DFT results

W on Ga's site with added H near the interface of amorphous HfO2 on amorphous InGaZnO4, 2.8 Å into the amorphous InGaZnO4 from interface 1 / HSE06 (remark: one site in one model; includes a wider rearrangement of the stack; an unsure charge correction; its depth differs with its charge; not checked against measurements) / binding energy of H relative to interstitial H at 5.8 Å into the amorphous InGaZnO4, positive for bound, E_F at the a-InGaZnO4 VBM -0.30 eV / binding energy (positive if bound) relative to interstitial H 5.8 Å into the amorphous InGaZnO4, Fermi level at mid-gap of amorphous InGaZnO4 -0.30 eV / H binding energy relative to interstitial H 5.8 Å into a-InGaZnO4, positive if bound, E_F at the CBM of a-InGaZnO4 -0.30 eV